Simulation summary

Within r2SCAN, RhPb₂NaO₆ (#146) is found to have a N_6s(EF) of Pb in states/(eV·Pb atom) of 0.017, a N_6p(EF) of Pb in states/(eV·Pb atom) of 0.024, a N_4d(EF) of Rh in states/(eV·Rh atom) of 1.25 and a N_2p(EF) of O in states/(eV·O atom) of 0.15.
Within r2SCAN, AlRh₃Ca₂ (#166) is found to have a N_3d(EF) of Ca in states/(eV·Ca atom) of 0.14, a N_4d(EF) of Rh in states/(eV·Rh atom) of 0.52 and a N_3p(EF) of Al in states/(eV·Al atom) of 0.31.
Bi₂SnRh₃ (#63) was studied in r2SCAN, where its N_4d(EF) of Rh in states/(eV·Rh atom) equals 0.50, its N_5s(EF) of Sn in states/(eV·Sn atom) equals 0.043, its N_5p(EF) of Sn in states/(eV·Sn atom) equals 0.36, its N_6s(EF) of Bi in states/(eV·Bi atom) equals 0.059 and its N_6p(EF) of Bi in states/(eV·Bi atom) equals 0.35.
SnAu₆Ba₂Sb (#12) was studied in r2SCAN, where its N_5d(EF) of Ba in states/(eV·Ba atom) equals 0.48, its N_5d(EF) of Au in states/(eV·Au atom) equals 0.081, its N_5s(EF) of Sn in states/(eV·Sn atom) equals 0.083, its N_5p(EF) of Sn in states/(eV·Sn atom) equals 0.42, its N_5s(EF) of Sb in states/(eV·Sb atom) equals 0.037 and its N_5p(EF) of Sb in states/(eV·Sb atom) equals 0.53.
Mo₄V (#166) was studied in r2SCAN, where its N_3d(EF) of V in states/(eV·V atom) equals 0.64 and its N_4d(EF) of Mo in states/(eV·Mo atom) equals 0.35.
Within r2SCAN, UPtCsO₆ (#74) is found to have a N_5d(EF) of Pt in states/(eV·Pt atom) of 0.91, a N_6d(EF) of U in states/(eV·U atom) of 0.022, a N_5f(EF) of U in states/(eV·U atom) of 0.14 and a N_2p(EF) of O in states/(eV·O atom) of 0.35.
Within r2SCAN, PdSr₂Ba (#52) is found to have a N_5d(EF) of Ba in states/(eV·Ba atom) of 0.53, a N_4d(EF) of Sr in states/(eV·Sr atom) of 0.38 and a N_4d(EF) of Pd in states/(eV·Pd atom) of 0.026.
Zr4BN (Imma) was studied in r2SCAN, where its N_4d(EF) of Zr in states/(eV·Zr atom) equals 0.42, its N_2p(EF) of B in states/(eV·B atom) equals 0.12 and its N_2p(EF) of N in states/(eV·N atom) equals 0.046.
In₃Se₄ (#166) was studied in r2SCAN+rVV10, where its N_5s(EF) of In in states/(eV·In atom) equals 0.13, its N_5p(EF) of In in states/(eV·In atom) equals 0.058 and its N_4p(EF) of Se in states/(eV·Se atom) equals 0.092.
Mg₂YLa₂ (#65) was studied in r2SCAN, where its N_5d(EF) of La in states/(eV·La atom) equals 1.05, its N_4f(EF) of La in states/(eV·La atom) equals 0.095 and its N_4d(EF) of Y in states/(eV·Y atom) equals 1.14.
Sn₂AuAgBa (#119) was studied in r2SCAN, where its N_5d(EF) of Ba in states/(eV·Ba atom) equals 0.40, its N_4d(EF) of Ag in states/(eV·Ag atom) equals 0.064, its N_5d(EF) of Au in states/(eV·Au atom) equals 0.092, its N_5s(EF) of Sn in states/(eV·Sn atom) equals 0.045 and its N_5p(EF) of Sn in states/(eV·Sn atom) equals 0.46.
Within r2SCAN, Ga₄RuNi₃Y₂ (#115) is found to have a N_4d(EF) of Y in states/(eV·Y atom) of 0.65, a N_3d(EF) of Ni in states/(eV·Ni atom) of 0.41, a N_4d(EF) of Ru in states/(eV·Ru atom) of 0.51, a N_4s(EF) of Ga in states/(eV·Ga atom) of 0.037 and a N_4p(EF) of Ga in states/(eV·Ga atom) of 0.36.
CmO2 (Fm-3m) was studied in r2SCAN, where its N_6d(EF) of curium in states/(eV·Cm atom) equals 0.036, its N_5f(EF) of curium in states/(eV·Cm atom) equals 0.80 and its N_2p(EF) of O in states/(eV·O atom) equals 0.51.
Within r2SCAN, ZnMn₂Hf₃ (#123) is found to have a N_5d(EF) of Hf in states/(eV·Hf atom) of 0.78, a N_3d(EF) of Mn in states/(eV·Mn atom) of 1.33 and a N_3d(EF) of Zn in states/(eV·Zn atom) of 0.015.
ZrTiPd6 (P4/mmm) was studied in r2SCAN, where its N_4d(EF) of Zr in states/(eV·Zr atom) equals 0.17, its N_3d(EF) of Ti in states/(eV·Ti atom) equals 1.12 and its N_4d(EF) of Pd in states/(eV·Pd atom) equals 0.048.
Ga₄MgBa (#191) was studied in r2SCAN, where its N_5d(EF) of Ba in states/(eV·Ba atom) equals 0.77, its N_4s(EF) of Ga in states/(eV·Ga atom) equals 0.096 and its N_4p(EF) of Ga in states/(eV·Ga atom) equals 0.43.
NbPd2Zn (P4/mmm) was studied in r2SCAN, where its N_4d(EF) of Nb in states/(eV·Nb atom) equals 1.02, its N_4d(EF) of Pd in states/(eV·Pd atom) equals 0.26 and its N_3d(EF) of Zn in states/(eV·Zn atom) equals 0.006.
Within r2SCAN, Pd₆Ca₂GeB (#166) is found to have a N_3d(EF) of Ca in states/(eV·Ca atom) of 0.20, a N_4d(EF) of Pd in states/(eV·Pd atom) of 0.18, a N_4s(EF) of Ge in states/(eV·Ge atom) of 0.018, a N_4p(EF) of Ge in states/(eV·Ge atom) of 0.61 and a N_2p(EF) of B in states/(eV·B atom) of 0.54.
Within r2SCAN, AlZn₂Y₂ (#71) is found to have a N_4d(EF) of Y in states/(eV·Y atom) of 1.37, a N_3d(EF) of Zn in states/(eV·Zn atom) of 0.015 and a N_3p(EF) of Al in states/(eV·Al atom) of 0.36.
Within r2SCAN+U+rVV10, FeCl₄ (#65) is found to have a N_3d(EF) of Fe in states/(eV·Fe atom) of 0.037 and a N_3p(EF) of Cl in states/(eV·Cl atom) of 0.51.
PtPd₆Mg (#225) was studied in r2SCAN, where its N_4d(EF) of Pd in states/(eV·Pd atom) equals 1.41 and its N_5d(EF) of Pt in states/(eV·Pt atom) equals 1.70.
Ca₆P₃O (#36) was studied in r2SCAN+rVV10, where its N_3d(EF) of Ca in states/(eV·Ca atom) equals 0.32, its N_3p(EF) of P in states/(eV·P atom) equals 0.062 and its N_2p(EF) of O in states/(eV·O atom) equals 0.027.
Pt₂SbTe₃ (#164) was studied in r2SCAN+rVV10, where its N_5d(EF) of Pt in states/(eV·Pt atom) equals 0.13, its N_5s(EF) of Sb in states/(eV·Sb atom) equals 0.024, its N_5p(EF) of Sb in states/(eV·Sb atom) equals 0.67, its N_5s(EF) of Te in states/(eV·Te atom) equals 0.019 and its N_5p(EF) of Te in states/(eV·Te atom) equals 0.26.
Al₉Ni₂La (#141) was studied in r2SCAN, where its N_5d(EF) of La in states/(eV·La atom) equals 0.60, its N_4f(EF) of La in states/(eV·La atom) equals 0.21, its N_3d(EF) of Ni in states/(eV·Ni atom) equals 0.39 and its N_3p(EF) of Al in states/(eV·Al atom) equals 0.22.
Within r2SCAN, Au₃V₄Nb₂C₃ (#15) is found to have a N_4d(EF) of Nb in states/(eV·Nb atom) of 0.90, a N_3d(EF) of V in states/(eV·V atom) of 1.24, a N_5d(EF) of Au in states/(eV·Au atom) of 0.19 and a N_2p(EF) of C in states/(eV·C atom) of 0.077.
BaAu2Zn6 (P4/mmm) was studied in r2SCAN, where its N_5d(EF) of Ba in states/(eV·Ba atom) equals 0.61, its N_5d(EF) of Au in states/(eV·Au atom) equals 0.066 and its N_3d(EF) of Zn in states/(eV·Zn atom) equals 0.005.
Mg16CuAl12 (Cm) was studied in r2SCAN, where its N_3d(EF) of Cu in states/(eV·Cu atom) equals 0.065 and its N_3p(EF) of Al in states/(eV·Al atom) equals 0.28.
Ta2V4W5 (P-1) was studied in r2SCAN, where its N_5d(EF) of Ta in states/(eV·Ta atom) equals 0.70, its N_3d(EF) of V in states/(eV·V atom) equals 1.24 and its N_5d(EF) of W in states/(eV·W atom) equals 0.42.
Within r2SCAN, CaAg2In4 (Pnma) is found to have a N_3d(EF) of Ca in states/(eV·Ca atom) of 0.29, a N_4d(EF) of Ag in states/(eV·Ag atom) of 0.047, a N_5s(EF) of In in states/(eV·In atom) of 0.079 and a N_5p(EF) of In in states/(eV·In atom) of 0.32.
AlTaHf₂ (#123) was studied in r2SCAN, where its N_5d(EF) of Hf in states/(eV·Hf atom) equals 0.82, its N_5d(EF) of Ta in states/(eV·Ta atom) equals 1.33 and its N_3p(EF) of Al in states/(eV·Al atom) equals 0.39.
Al₂AuPdSr (#129) was studied in r2SCAN, where its N_4d(EF) of Sr in states/(eV·Sr atom) equals 0.63, its N_4d(EF) of Pd in states/(eV·Pd atom) equals 0.20, its N_5d(EF) of Au in states/(eV·Au atom) equals 0.094 and its N_3p(EF) of Al in states/(eV·Al atom) equals 0.65.
Within r2SCAN, Pd₂Mg₃Sc (#227) is found to have a N_3d(EF) of Sc in states/(eV·Sc atom) of 1.28 and a N_4d(EF) of Pd in states/(eV·Pd atom) of 0.17.